DFT results

Q: What does r2SCAN give for neutral Ni on the Mg site (NiMg) in MgRh4NiIn2 [P4/mmm, tetragonal] (calculated in a cell of 32 atoms)?
A: The density of electronic states g(E) within roughly 0.4 eV on either side of the Fermi level is 0.552 states/eV per atom, the spin polarization P close to the Fermi level is -56.30 %, the M_tot per cell is 10.89 Bohr magnetons and the maximum site-projected spin moment is 1.154 Bohr magnetons.

Q: What does HSE06 give for Cs8AgAuBr6 [Immm]?
A: The ΔEf is -1.49 eV/atom.

Task: estimate the HSE06 result for inverse Heusler Mn2CoAl [F-43m, cubic] (remark: doubtful).
Answer: calculated electronic band gap 0.00 eV

Task: estimate the LDA result for substitutional Zn on the Ga site (ZnGa) in Ti5Ga2C3 [R-3m, rhombohedral] (on 1 of 8 sublattice sites).
Answer: density of electronic states g(E) within roughly 0.4 eV on either side of the Fermi level 0.397 states/eV per atom

Q: What does r2SCAN give for the KCNS(010) surface [Pbcm, orthorhombic] (slab thickness = 13.1 Å)?
A: The surface energy γ is 0.21 J/m².

Task: estimate the PBEsol result for Lu4Sc2IrO12 [P1, triclinic].
Answer: magnetic moment per atom 0.16 μB per atom

Task: estimate the EAM (force field) result for the (10-10) surface of PtPd2Au [R-3m] (8.0 Å film).
Answer: surface energy γ 1.73 J/m²

Q: What does HSE06 give for substitutional Ta on the vanadium site (Ta_V) (site 1 of 4) in TiV8Mo3 [P3m1, trigonal] (on 1 of 24 sublattice sites)?
A: The density of electronic states g(E) within roughly 0.4 eV on either side of the Fermi level is 0.453 states/eV per atom.

Task: estimate the PBEsol result for the BaPd5Ga2(100) surface [Immm, orthorhombic] (slab thickness = 9.9 Å).
Answer: workfunction 3.66 eV

Q: What does PET-OMAD-S (machine-learned potential) give for substitutional P on the Se site (PSe) (next to 2 Cu and 2 Rh) in Cu2RhSe4 [P2/m, monoclinic] (on 1 of 16 sublattice sites)?
A: The substitution energy is 0.58 eV.

Q: What does PBEsol give for a neutral Co monovacancy (VCo) (next to 6 Co, 4 Ga and 4 Ge) in Co3Ga2Ge [Cmmm, orthorhombic] (calculated in a cell of 24 atoms)?
A: The density of electronic states g(E) within roughly 0.4 eV on either side of the Fermi level is 0.619 states/eV per atom, the spin polarization P close to the Fermi level is 6.09 %, the M_tot per cell is 2.879 Bohr magnetons and the maximum site-projected spin moment is 0.549 Bohr magnetons.

Q: What does PBEsol give for the Co4NiIn5(110) surface [P4/mmm, tetragonal] (slab thickness = 6.5 Å)?
A: The surface energy γ is 1.30 J/m².

Task: estimate the LDA result for Bi substituting for Mg (site 2 of 2) in Mg2SiO4 [P-3m1] (1 in 12).
Answer: M_tot per cell 1.001 Bohr magnetons and maximum site-projected spin moment 0.330 Bohr magnetons

Q: What does r²SCAN+SOC give for Sn3Te [P4/mmm] (remark: doubtful)?
A: The average Fermi velocity is 8.114 10⁵ m/s.

Q: What does r2SCAN give for substitutional Cl on the C site (ClC) in Hf6CN [P-31c, trigonal] (25% Cl substitution)?
A: The density of electronic states g(E) within roughly 0.4 eV on either side of the Fermi level is 0.560 states/eV per atom.

Task: estimate the HSE06 result for a neutral B monovacancy (VB) in CrGaB2O6 [R-3, rhombohedral] (calculated in a cell of 40 atoms) (remark: doubtful).
Answer: calculated largest gap near EF 2.243 eV

Q: What does r2SCAN give for substitutional Ni on the Au site (NiAu) in CaAu4Cd2 [I4/mmm, tetragonal] (on 1 of 16 sublattice sites)?
A: The cell length a is 7.121 Å, the length of lattice vector c is 5.537 Å, the average distance from the dopant site to its 11 nearest neighbors is 2.920 Å and the lattice volume change on a per-atom basis is -1.260 %.

Task: estimate the r²SCAN+D3(BJ) result for the (11-20) surface of BaSrPt [P3m1] (4.4 Å film).
Answer: ionisation energy 2.35 eV

Q: What does rVV10 give for Sb substituting for Te (site 3 of 4) in TiMo3Te8 [Pmm2] (1 in 16)?
A: The substitution energy is 1.08 eV.

Q: What does PBEsol give for the (110) surface of Co2PtNi2Al5 [P4/mmm] (8.0 Å film)?
A: The workfunction is 4.94 eV.

Task: estimate the vdW-DF-cx result for neutral interstitial O (O_i) in Ge2C [I4_1/amd, tetragonal] (calculated in a cell of 30 atoms).
Answer: density of electronic states g(E) within roughly 0.4 eV on either side of the Fermi level 0.107 states/eV per atom

Q: What does MACE-MPA-0 (machine-learned potential) give for substitutional P on the N site (PN) in Sr2RhPtN [P4/mmm, tetragonal] (on 1 of 6 sublattice sites)?
A: The substitution energy is 0.43 eV.

Q: What does PBEsol give for a neutral Te-on-Pb antisite (site 4 of 4) in Pb8STe7 [P-1] (32-atom cell, from the pure elements)?
A: The formation energy is 1.69 eV.

Task: estimate the r2SCAN result for the ZrGa2Al(100) surface [I-4m2, tetragonal] (slab thickness = 5.8 Å).
Answer: density of electronic states g(E) within roughly 0.2 eV on either side of the Fermi level 0.753 states/eV per atom

Task: estimate the HSE06 result for substitutional Cd on the Mn site (CdMn) in Cs2MnF5 [P4/mmm, tetragonal] (on 1 of 4 sublattice sites) (remark: not the ground state; doubtful: the result may owe much to the strain of another method's geometry).
Answer: calculated largest gap near EF 1.644 eV and calculated highest occupied to lowest unoccupied eigenvalue gap 1.644 eV

Task: estimate the r2SCAN result for Fe2CoNiGe8 [Immm, orthorhombic].
Answer: ΔEf 0.10 eV/atom

Task: estimate the PBEsol result for Co5Ga3 [Cmmm].
Answer: density of electronic states g(E) within roughly 0.4 eV on either side of the Fermi level 0.979 states/eV per atom, spin polarization P close to the Fermi level -40.49 % and maximum site-projected spin moment 1.651 Bohr magnetons

Task: estimate the PBEsol result for substitutional F on the O site (FO) in Ti4Ni2O [Fd-3m, cubic] (on 1 of 4 sublattice sites).
Answer: substitution energy 2.47 eV

Task: estimate the r²SCAN+D3(BJ) result for a neutral S-on-Se antisite (site 5 of 5) in Hf5S3Se5Te2 [P3m1] (45-atom cell, from the pure elements).
Answer: formation energy -0.47 eV

Task: estimate the PET-OMat-S (machine-learned potential) result for a neutral Se monovacancy (v_Se) (site 5 of 8) in WMo2VSe8 [P3m1, trigonal] (pure-element reservoirs, 36-atom supercell) (remark: doubtful: it includes the strain energy of another functional's geometry).
Answer: formation energy 2.87 eV

Task: estimate the BEEF-vdW result for the Ta5Ru6Pt(010) surface [Immm, orthorhombic] (slab thickness = 10.2 Å).
Answer: density of electronic states g(E) within roughly 0.2 eV on either side of the Fermi level 0.599 states/eV per atom

Task: estimate the PBEsol result for the Zr3Ir2RhAl3(10-10) surface [P-62m, hexagonal] (slab thickness = 18.3 Å).
Answer: surface energy γ 2.26 J/m²